Simulation summary

## (101) surface of α-cristobalite SiO2 bearing 2.4 trimethylsiloxy and 2.4 OH groups per square nanometer, surface Si atom (bonded to O and 2 C, and to C of the adsorbate; 1.3 Å below the adsorbate-free surface's top heavy atom) beside reacted C2H2 (turned into C3H5 (with CH3 from the slab, on Si)), at a coverage of 0.61/nm²
r2SCAN ΔSCF on r2SCAN+rVV10 geometries results
remark: its lab check passed, but had no case like this; one of several forms of this termination; other products may be lower
Si 2p3/2 binding energy (referenced to the vacuum level of the adsorbate-free surface, calibrated to one measured line): 105.60 eV
Si 2p3/2 binding energy shift relative to the substrate peak: -2.24 eV
Si 2p3/2 CLS in the initial-state approximation, relative to the substrate peak: -1.85 eV
relaxation contribution to the Si 2p3/2 chemical shift with respect to the substrate peak: -0.39 eV

## Si0.5Ge0.5(100)-2×1 with 1 ML of Cl (one on every dimer atom), surface Si atom (bonded to Ge and Si, and to 2 O of the adsorbate; 2.9 Å below the adsorbate-free surface's top heavy atom) beside reacted O3 (split into 2 × O (on Si) and O (on Ge and Si)), at a coverage of 0.82/nm²
r2SCAN ΔSCF on r2SCAN+rVV10 geometries results
remark: one random arrangement of the alloy; other products may be lower
Si 2p3/2 binding energy (referenced to the vacuum level of the adsorbate-free surface, calibrated to one measured line): 106.60 eV
Si 2p3/2 binding energy shift relative to the substrate peak: 1.29 eV
Si 2p3/2 CLS in the initial-state approximation, relative to the substrate peak: 0.52 eV
relaxation contribution to the Si 2p3/2 chemical shift with respect to the substrate peak: 0.77 eV

## bare NiSi(010), in the setting Pnma, whose b is the shortest axis, surface Si atom (bonded to 4 Ni and Si, and to S of the adsorbate; level with the adsorbate-free surface's top heavy atom) beside reacted BuSH (split into C4H9S (on Si) and H (on Si)), coverage 0.89 per nm²
PBEsol ΔSCF on r2SCAN+rVV10 geometries results
remark: its lab check passed, but had no case like this; the thin slab distorts; the surface is metastable, as it has a lower form; other products may be lower
Si 2p3/2 core-level binding energy (CLBE, Fermi-level reference, aligned to one measured peak): 99.76 eV
Si 2p3/2 binding energy shift relative to the substrate peak: -0.01 eV

## bare CoSi2(111), ending in a Si-Co-Si trilayer, surface Si atom (bonded to 4 Co and 2 Si, and to Nb of the adsorbate; 1.6 Å below the adsorbate-free surface's top heavy atom) beside reacted NbCl5 (split into Cl3Nb (on Co and Si) and 2 × Cl (on Si)), coverage 0.91 per nm²
PBEsol ΔSCF on r2SCAN+rVV10 geometries results
remark: its lab check passed, but had no case like this; other products may be lower
Si 2p3/2 core-level binding energy (CLBE, Fermi-level reference, aligned to one measured peak): 99.50 eV
Si 2p3/2 binding energy shift relative to the substrate peak: -0.08 eV

## clean silicon (111) surface with its 2×2 adatom–rest-atom reconstruction, surface Si atom (bonded to 3 Si, and to C of the adsorbate; 1.1 Å below the adsorbate-free surface's top heavy atom) beside intact adsorbed acetic acid, at a coverage of 0.65/nm²
HSE06 ΔSCF on r2SCAN+rVV10 geometries results
remark: the real surface's full reconstruction is left out; at best metastable, as a reacted form is lower; a bond of the surface opens
Si 2p3/2 binding energy (referenced to the vacuum level of the adsorbate-free surface, calibrated to one measured line): 104.35 eV
Si 2p3/2 binding energy shift relative to the substrate peak: 0.25 eV

## beta-Si3N4 (0001) (clean surface), surface Si atom (bonded to 3 N and H; 0.4 Å below the adsorbate-free surface's top heavy atom) beside intact adsorbed SiH3(NiPr2), at a coverage of 0.67/nm²
r2SCAN ΔSCF on r2SCAN+rVV10 geometries results
remark: its lab check passed, but had no case like this; the surface is metastable, as it has a lower form; at best metastable, as a reacted form is lower
Si 2p3/2 binding energy (referenced to the vacuum level of the adsorbate-free surface, calibrated to one measured line): 106.97 eV
Si 2p3/2 binding energy shift relative to the substrate peak: 0.16 eV
Si 2p3/2 CLS in the initial-state approximation, relative to the substrate peak: 0.34 eV
relaxation contribution to the Si 2p3/2 chemical shift with respect to the substrate peak: -0.18 eV

## hydroxylated wurtzite ZnO(0001), with 5.6 bridging OH per nm², Si atom (in SiH3; bonded to 3 H, and to O of the surface) of reacted SiH4 (split into SiH3 (on O) and H (on Zn)), coverage 0.92 per nm²
HSE06 ΔSCF on r2SCAN+rVV10 geometries results
remark: its lab check passed, but had no case like this; the slab has an unscreened polarization field; the slab's own field lowers the top's lines by roughly 0.2 eV against the substrate's; other products may be lower
Si 2p3/2 binding energy (referenced to the vacuum level of the adsorbate-free surface, calibrated to one measured line): 103.86 eV

## bare Al(111) slab, Si atom (in SiH2; bonded to 2 H, and to 2 Al of the surface) of the adsorbed product of the step SiH3* → SiH2* + H* (earlier: SiH4 dissociates at its bond to H), at a coverage of 0.91/nm²
r2SCAN ΔSCF on r2SCAN+rVV10 geometries results
remark: its lab check passed, but had no case like this; the product may have lower forms
Si 2p3/2 core-level binding energy (CLBE, Fermi-level reference, aligned to one measured peak): 98.80 eV

## Ru(0001) with 1 ML of H in fcc sites, Si atom (in C8H22N2Si; bonded to H and 2 N, and to 2 Ru of the surface) of reacted SiH2(NHtBu)2 (turned into C8H23N2Si (with H from the slab, on Ru)), at a coverage of 0.63/nm²
r2SCAN ΔSCF on r2SCAN+rVV10 geometries results
remark: its lab check passed, but had no case like this; other products may be lower
Si 2p3/2 core-level binding energy (CLBE, Fermi-level reference, aligned to one measured peak): 101.26 eV

## pristine C54 TiSi2(001), surface Si atom (bonded to 2 Si and 4 Ti, and to Si of the adsorbate; 0.1 Å below the adsorbate-free surface's top heavy atom; one of 2 alike) beside reacted SiBr4 (split into Br2Si (on Si and Ti) and 2 × Br (on Ti)), at a coverage of 0.64/nm²
r2SCAN ΔSCF on r2SCAN+rVV10 geometries results
remark: its lab check passed, but had no case like this; the thin slab distorts; the surface is metastable, as it has a lower form; other products may be lower
Si 2p3/2 core-level binding energy (CLBE, Fermi-level reference, aligned to one measured peak): 99.08 eV
Si 2p3/2 binding energy shift relative to the substrate peak: 0.11 eV
Si 2p3/2 CLS in the initial-state approximation, relative to the substrate peak: 0.12 eV
relaxation contribution to the Si 2p3/2 chemical shift with respect to the substrate peak: -0.01 eV

## bare Cu(111) slab, Si atom (bonded to 3 H and N, and to 2 Cu of the surface) of intact adsorbed SiH3(NEt2), at a coverage of 1.14/nm²
PBEsol ΔSCF on r2SCAN+rVV10 geometries results
remark: its lab check passed, but had no case like this
Si 2p3/2 core-level binding energy (CLBE, Fermi-level reference, aligned to one measured peak): 100.57 eV